Calculated properties

With r2SCAN+rVV10, we obtain for I4/mmm MoSi₂ (101) on a P6₃/mcm Y₅Ge₃ (101̄0) substrate a work per unit area to separate the interface into two free surfaces of 3.23 J/m², a minimum atom–atom distance between film and substrate of 2.68 Å and a contact potential V_c of 2.09 eV.
Calculations on the Au (111)/LaInO₃ (001) (orthorhombic perovskite type) interface with r2SCAN+rVV10 yield an interfacial distance of 2.29 Å.
Calculations on the β-Ga₂O₃–β-AlGa₀.₅In₀.₅O₃ heterointerface on a (010) β-Al₀.₂₅Ga₁.₇₅O₃ substrate with a dielectric-dependent hybrid+SOC yield a conduction band offset (β-AlGa0.5In0.5O3 relative to β-Ga2O3) of 0.022 eV, a calculated energy gap of β-Ga₂O₃ of 5.107 eV and a calculated energy gap of β-AlGa0.5In0.5O3 of 5.156 eV.
With DFT (r2SCAN), we obtain for amorphous ZrO₂ covered by crystalline HfTaC₂ (remark: a learned potential made the glass) a metal work function after separation from the dielectric of 3.157 eV and an unrelaxed work of separation of 2.225 J/m².
Calculations on YPt3 on β-Ga2O3(001) with r2SCAN with HSE06 band edges (remark: this method failed its lab check) yield an E_c − E_F at the interface of 0.08 eV and an E_F − E_v at the interface of 4.10 eV.
With r2SCAN+rVV10, we obtain for P2₁3 RhSi (110) on a Cmce P (010) substrate (remark: this method failed a lab check: work of separation) a work per unit area to separate the interface into two free surfaces of 0.98 J/m².
Calculations on the interface between ZrB₁₂ and SiGe (110) with DFT (r2SCAN) yield an interfacial energy of 1.49 J/m².
Calculations on P6/mmm YB₂ (112̄0) on a Fd3̄m ZnFe₂O₄ (100) substrate with r2SCAN+rVV10 yield a minimum atom–atom distance between film and substrate of 1.41 Å and a dipole potential step across the interface of -2.84 eV.
Calculations on P4̄m2 AlGaAs₂ (112) [zincblende (110)]/P4̄m2 InGaP₂ (100) [zincblende (110)], coincidence cell 4 with r2SCAN+rVV10 with dielectric-dependent hybrid r2SCAN band edges (remark: not checked against measurements) yield a valence band offset (AlGaAs₂ relative to InGaP₂) of 0.07 eV and a conduction band offset (AlGaAs₂ relative to InGaP₂) of 0.03 eV.
With HSE06+SOC, we obtain for the GaSb–Ga₀.₁₈₇₅Al₀.₈₁₂₅Sb heterointerface on a (110) GaSb substrate a conduction band offset (Ga0.1875Al0.8125Sb relative to GaSb) of 0.427 eV, a valence band offset (GaSb relative to Ga0.1875Al0.8125Sb) of 0.339 eV, a calculated energy gap of GaSb of 0.593 eV and a calculated energy gap of Ga0.1875Al0.8125Sb of 1.359 eV.
With r2SCAN+rVV10, we obtain for a vertical MoTeSe/WSeS heterostructure of monolayers a binding energy per unit area of 17.45 meV Å⁻², an interlayer distance of 3.443 Å and an interlayer dipole step of -0.008 eV.
With r2SCAN with HSE06 band edges, we obtain for amorphous ZrO₂ covered by largely disordered CaPt, interfacial oxygen 2 nm⁻² (remark: a learned potential made the glass; doubtful) an E_F − E_v at the interface of 4.266 eV.
With r2SCAN+rVV10 with HSE06 band edges, we obtain for P3₁21 Te (101̄0)/Imma MgB₇ (011) a valence band offset (Te relative to MgB₇) of 0.72 eV and a conduction band offset (Te relative to MgB₇) of -1.02 eV.
Calculations on the Ag (001)/Ni₂Si (101) (Co2Si type) interface with r2SCAN+rVV10 yield a reversible work per unit area to separate the interface into two free surfaces of 2.55 J/m², a work of adhesion (capped at twice the metal surface energy) of 2.55 J/m², a contact angle of 14 deg and an interfacial distance of 1.88 Å.
Calculations on the Mg₀.₃₇₅Hg₀.₆₂₅Te–Mg₀.₉₃₇₅Hg₀.₀₆₂₅Te heterointerface on a (001) CdTe substrate with HSE06+SOC yield a conduction band offset (Mg0.9375Hg0.0625Te relative to Mg0.375Hg0.625Te) of 1.275 eV, a valence band offset (Mg0.375Hg0.625Te relative to Mg0.9375Hg0.0625Te) of 0.640 eV, a calculated energy gap of Mg0.375Hg0.625Te of 0.767 eV and a calculated energy gap of Mg0.9375Hg0.0625Te of 2.682 eV.
Calculations on the ZrC (100)–monolayer GeSe interface with r2SCAN+rVV10 with HSE06 band edges (remark: the sheet didn't stay whole; this method failed a lab check: a barrier's change between two contacts, against spectra) yield an E_c − E_F at the interface of 1.086 eV and an E_F − E_v at the interface of 0.785 eV.
Calculations on Fm3̄m HfO₂ (111) on a P4/ncc Sr₃SiO₅ (101) substrate with r2SCAN+rVV10 yield a work per unit area to separate the interface into two free surfaces of 1.77 J/m², a minimum atom–atom distance between film and substrate of 1.97 Å and a dipole potential step across the interface of 1.39 eV.
With r2SCAN+rVV10, we obtain for P21/c Pt5Se4(001) on Pm-3m KMgH3(110) (remark: this method failed a lab check: work of separation) a work per unit area to separate the interface into two free surfaces of 1.15 J/m².
With r2SCAN with HSE06 band edges, we obtain for the interface between Li and Ga₂AsSb (110) (remark: this method failed a lab check: a barrier's change between two contacts on one III–V crystal; this method failed a lab check: a barrier's change between two nitrides or other such compounds on Si or Ge) an E_c − E_F at the interface of -0.35 eV and an E_F − E_v at the interface of 0.76 eV.
Calculations on the interface between Zr and CdTe (001) with DFT (r2SCAN) yield an interfacial energy of -0.31 J/m².
With DFT (r2SCAN), we obtain for HfRh on 4H-SiC(0001) an interfacial energy of 1.36 J/m².
Calculations on In in place of Si at the interface of TiSi(001) on Si(111) (1.95×10¹⁴ per cm²) with DFT (r2SCAN) (remark: a nearly equal site gives another shift; the contact is strongly strained; an idealized interface; this method failed its lab check) yield an energy for Si-site substitution in the TiSi interior with respect to the main interfacial site of 0.96 eV.
With r2SCAN+rVV10, we obtain for P6₃/mcm Nb₅N₆ (101̄0) on a P4₂/nmc ZrO₂ (001) substrate a minimum atom–atom distance between film and substrate of 2.07 Å and a dipole potential step across the interface of -0.65 eV.
Calculations on Sr(001) on Mo2C(110) (ζ-Fe2N structure) with r2SCAN+rVV10 yield a reversible work per unit area to separate the interface into two free surfaces of 2.15 J/m², a work of adhesion (capped at twice the metal surface energy) of 0.84 J/m², a contact angle of 0 deg and an interfacial distance of 1.98 Å.